DFT results

At the RPBE//rev-vdW-DF2 level, N(CH₃)₂ ligand loss, Al(N(CH₃)₂)2(C5H5)(ads) → Al(N(CH₃)₂)(C5H5)(ads) + N(CH₃)₂(ads), on the Al-terminated NiAl(100) surface (remark: this method puts whole depositions too far uphill; an adsorbate's ring lies on the surface, and has nearly left its metal) shows a reaction energy relative to isolated adsorbed species, without coadsorbate interactions of -0.26 eV. At the r2SCAN+rVV10//rev-vdW-DF2 level, the dissociation of Mo(NH)(CO)₄* into Mo(NH)(CO)₃* and CO* on Mo/N-terminated β-Mo₂N(001) (remark: this method puts whole depositions too far uphill) shows a reaction energy relative to isolated adsorbed species, without coadsorbate interactions of -0.43 eV. At the rev-vdW-DF2 level, decomposition of adsorbed CH₃C(CH)NC to adsorbed CH₃CCH and adsorbed CN on Ni/Si-terminated NiSi(111) (remark: not checked against measurements; the surface itself rearranges) shows a reaction energy relative to isolated adsorbed species, without coadsorbate interactions of -0.53 eV. According to optB88-vdW//rev-vdW-DF2, the loss of one H atom from adsorbed NH₂NH to the Ir(100) surface, leaving NHNH* and H* (remark: not checked against measurements) has a reaction energy relative to isolated adsorbed species, without coadsorbate interactions of -0.79 eV. According to RPBE//rev-vdW-DF2, the CH₃OH* → CH₂OH* + H* step on the (0001) facet of Ru precovered with 1.3 DMBD per nm² (1.59 nm² cell, dmbd: 2,3-dimethylbutadiene) (remark: not checked against measurements) has a reaction energy relative to isolated adsorbed species, without coadsorbate interactions of 0.07 eV. According to optB88-vdW//rev-vdW-DF2, the reaction Rh(EtCp)(chd)* + H* → Rh(chd)* + EtCpH* on Rh(100) (EtCpH: 1-ethylcyclopentadiene, chd: 1,3-cyclohexadiene) (remark: this method puts whole depositions too far uphill) has a reaction energy relative to isolated adsorbed species, without coadsorbate interactions of -2.10 eV. According to HSE06-D3(BJ)//r2SCAN+rVV10, the etch step (*Ge)2(*GeH)Ge(NH2) + HCl(g) → (*Ge)2GeCl(NH2) + *GeH2 (HCl breaking the Ge-Ge dimer bond) on (2×1)-reconstructed Ge(100) surface with each dimer atom capped by a single H (1.28 nm² slab model) (remark: not checked against measurements) has an energy of the product state with respect to the non-interacting reactants of -0.71 eV. At the rev-vdW-DF2 level, C₂H₄* → CH₂CH* + H* on Al/Cu-terminated θ-CuAl₂(101) (remark: not checked against measurements) shows a reaction energy relative to isolated adsorbed species, without coadsorbate interactions of -0.04 eV. At the HSE06-D3(BJ)//r2SCAN+rVV10 level, the etch step (*C)SiH3 + *Si-H → *C-*Si + SiH4(g), where the two that stay were already bonded before the step (SiH4 leaving, with a neighbour's H; once the site has reacted with 2 H2) on 4H-SiC(0001):H (1 H per top Si) (0.98 nm² slab model) (remark: r2SCAN+rVV10 missed its lab check on desorption; may include the relief of strain in an etched pit; on the hexagonally stacked one of this polytype's two terraces) shows a reaction energy for infinitely separated products of 1.45 eV. According to optB88-vdW//rev-vdW-DF2, the loss of one H atom from adsorbed CCHCH₂CHCCH₂CH₂CO to the Pt(111) surface, leaving CCHCH₂CHCCHCH₂CO* and H* (remark: not checked against measurements) has a reaction energy relative to isolated adsorbed species, without coadsorbate interactions of 0.14 eV. At the rev-vdW-DF2 level, the reaction Hf(N(CH3)2)(NH3)(Cp)* → Hf(N(CH3)2)(NH2)(Cp)* + H* on Hf/N-terminated HfN(100) (remark: this method puts whole depositions too far uphill) shows a reaction energy relative to isolated adsorbed species, without coadsorbate interactions of -1.83 eV. According to optB88-vdW//rev-vdW-DF2, the reaction Si3H8* → SiH3SiH2* + SiH3* on Si-terminated Mo3Si(110) precovered with 8.9 Si per nm² (1.35 nm² cell) (remark: not checked against measurements) has a reaction energy relative to isolated adsorbed species, without coadsorbate interactions of -1.10 eV. At the r2SCAN+rVV10 level, the etch step (*Br)(*OH)GaBr2 → the surface without it + GaBr3(g) (GaBr3 leaving; once the site has reacted with 3 HBr) on bare amorphous InGaZnO4 (at the Ga that starts bonded to O at 1.93, Br at 2.28, Br at 2.28 and Br at 2.39 Å, whose 1.93 Å bond breaks, 1.16 nm² cell) (remark: not checked against measurements; one patch of a glass that a learned potential made) shows a reaction energy for infinitely separated products of 2.33 eV and a desorption energy of the gas-phase product of 2.27 eV. According to rev-vdW-DF2, CH₃OH* + Cl* → CH₃O* + HCl* on Mo(321) predosed to 7.2 Cl per nm² (lateral cell area: 1.11 nm²) (remark: not checked against measurements) has a reaction energy relative to isolated adsorbed species, without coadsorbate interactions of 0.84 eV. At the RPBE//r2SCAN+rVV10 level, the reaction NH2* + H2O2 → OOH* + NH3 (surface group's replacement) on amorphous Si3N4 with 4.3 NH2 and 4.3 NH per nm² (lateral cell size 1.16 nm²) (remark: not checked against measurements; its edge-sharing tetrahedra may be unusually reactive; one patch of a glass that a learned potential made) shows a reaction energy after byproduct desorption, relative to the separated reactants of -0.30 eV, an E(adsorbed products before desorption) − E(separated reactants) of -0.29 eV and a desorption energy E_des of the gaseous product of -0.01 eV. At the r2SCAN+rVV10 level, the ligand transfer F* + SiCl(CH3)3 → Cl* + SiF(CH3)3, which hands Cl to a top Al atom (originally bonded to 6 F) on sixfold-coordinated site on the α-AlF₃ (011̄2) surface (A = 1.92 nm² per surface cell) (remark: not checked against measurements; the product has a lower form) shows a reaction energy ΔE = E(separated products) − E(separated reactants) of 0.72 eV and a desorption energy (E_des) of the gas-phase product of 1.50 eV. According to rev-vdW-DF2//r2SCAN+rVV10, the reaction O-Zr(NEtMe)3* + NH2 → O-Zr(NEtMe)2(NMeCHMe)* + NH3 (hydrogen abstraction by a radical; following O-H* + Zr(NEtMe)4 → O-Zr(NEtMe)3* + HNEtMe; the grafted Zr is bonded to one O and one OH of the surface) on (101) face of α-cristobalite (SiO₂) bearing 4.9 single silanols (≡Si–OH) per square nanometre (lateral cell size 1.63 nm²) (remark: not checked against measurements) has a reaction energy after byproduct desorption, relative to the separated reactants of -0.90 eV, an overall reaction energy at the most favourable site found (isolated reactants → isolated products) of -1.11 eV, an E(adsorbed products before desorption) − E(separated reactants) of -1.10 eV and a desorption energy E_des of the gaseous product of 0.20 eV. According to RPBE//rev-vdW-DF2, the reaction Zr(CH3)(Cp)* → Zr(Cp)* + CH3* on Al-terminated D023-ZrAl3(110) (remark: this method puts whole depositions too far uphill) has a reaction energy relative to isolated adsorbed species, without coadsorbate interactions of -0.31 eV. According to r2SCAN+rVV10//rev-vdW-DF2, the surface reaction SiH₄(ad) → SiH₃(ad) + H(ad) on the Si termination of tetragonal WSi₂(112) in the presence of preadsorbed Si (7.2 atoms per nm²) (lateral cell area: 1.24 nm²) (remark: not checked against measurements; the surface itself rearranges; an adsorbed state may be short-lived) has a reaction energy relative to isolated adsorbed species, without coadsorbate interactions of -1.13 eV. According to rev-vdW-DF2 on r2SCAN+rVV10 geometries, the reaction Si-O + CH3OH → Si-OCH3 + H-O of one molecule with one Si-O bond in non-crystalline HfSiO₄ (3 typical bonds, averaged) (remark: the same calculation in r2SCAN+rVV10 missed its lab check on reaction energies; a learned potential made the glass; the search is unsure in glasses with a metal; at some sites the attacked bond doesn't fully break) has a ΔEr with respect to the isolated gas molecule and the empty glass host (exothermic if < 0) of 0.96 eV. At the optB88-vdW//rev-vdW-DF2 level, the reaction SiCl3I* → SiCl2I* + Cl* on Co/Si-terminated CoSi2(110) (remark: not checked against measurements) shows a reaction energy relative to isolated adsorbed species, without coadsorbate interactions of -1.17 eV. According to r2SCAN+rVV10//rev-vdW-DF2, AlI₃* + CuI* → AlI₄* + Cu* over Al/Cu-terminated η2-CuAl(001), axes labelled so that b < c < a (remark: this method puts whole depositions too far uphill) has a reaction energy relative to isolated adsorbed species, without coadsorbate interactions of 0.66 eV. According to r2SCAN+rVV10//rev-vdW-DF2, Co(CO)₂* → Co(CO)* + CO* on AlCl-precovered (5.5 nm⁻²) Al/Co-terminated CoAl(110) (lateral cell area: 0.91 nm²) (remark: this method puts whole depositions too far uphill; the layer rearranges into a higher form than its reference, and a lower one may exist; the slab's lower magnetic state isn't used) has a reaction energy relative to isolated adsorbed species, without coadsorbate interactions of -0.36 eV. At the rev-vdW-DF2 level, the reaction SiF3N(CH3)2* → N(CH3)2* + SiF3* on Si/Ti-terminated Ti5Si3(0001) (remark: not checked against measurements; the program warned about an electronic state) shows a reaction energy relative to isolated adsorbed species, without coadsorbate interactions of -0.64 eV. According to RPBE//rev-vdW-DF2, the reaction SiI3OH* → SiI3* + OH* on Mo/Si-terminated tetragonal MoSi2(110) (remark: not checked against measurements) has a reaction energy relative to isolated adsorbed species, without coadsorbate interactions of -0.02 eV. According to rev-vdW-DF2, cyclo[C(CH₃)(SiH)CHCHCHCH]* → (MeCp)* + SiH* on the Si-terminated HfSi(210) surface (axes b < c < a) (remark: not checked against measurements) has a reaction energy relative to isolated adsorbed species, without coadsorbate interactions of -0.59 eV. According to rev-vdW-DF2 on r2SCAN+rVV10 geometries, the reaction Si-Si + HCl → Si-Cl + H-Si of one molecule with one Si-Si bond in amorphous SiOₓ with x = 1.5 (modelled as Si44O66) (lowest found in a search over such bonds) (remark: the same calculation in r2SCAN+rVV10 missed its lab check on reaction energies; the glass is a bond-switching model) has a ΔEr with respect to the isolated gas molecule and the empty glass host (exothermic if < 0) of -0.95 eV. According to RPBE//rev-vdW-DF2, dissociation of adsorbed SiCl₂CH₃ into SiClCH₃* and Cl* on Si-terminated Mo₅Si₃(110) (remark: not checked against measurements) has a reaction energy relative to isolated adsorbed species, without coadsorbate interactions of -0.75 eV. At the RPBE//rev-vdW-DF2 level, Ta(CH₃)₃(NH)Cl₂* decomposition to Ta(CH₃)₂(NH)Cl₂* and CH₃* over the N-terminated (101̄1) facet of epsilon-TaN (remark: this method puts whole depositions too far uphill) shows a reaction energy relative to isolated adsorbed species, without coadsorbate interactions of -1.92 eV. At the PBE0-D3(BJ) on r2SCAN+rVV10 geometries level, the reaction Ge-Ge + HF → Ge-F + H-Ge of one molecule with one Ge-Ge bond in amorphous GeSe (at one 2.59 Å bond picked for a low transition state, with the attacked Ge bonded to 2 Se and 1 Ge, and the leaving Ge to 3 Se and 1 Ge at angles of 107°, 116° and 122° to the bond) (remark: the same calculation in r2SCAN+rVV10 missed its lab check on reaction energies; a learned potential made the glass) shows a ΔEr with respect to the isolated gas molecule and the empty glass host (exothermic if < 0) of -0.06 eV. According to rev-vdW-DF2 on r2SCAN+rVV10 geometries, the reaction Ta-O + CH3OH → Ta-OCH3 + H-O of one molecule with one Ta-O bond in non-crystalline Ta₂O₅ (for one representative 1.84 Å Ta–O bond, attacked Ta coordinated by 6 O, leaving O by 2 Ta, Ta–O–Ta angle 145°) (remark: the same calculation in r2SCAN+rVV10 missed its lab check on reaction energies; a learned potential made the glass; other bonds change too; the search is unsure in glasses with a metal; the attacked bond doesn't fully break; includes a lasting rearrangement of the glass) has a ΔEr with respect to the isolated gas molecule and the empty glass host (exothermic if < 0) of 1.05 eV.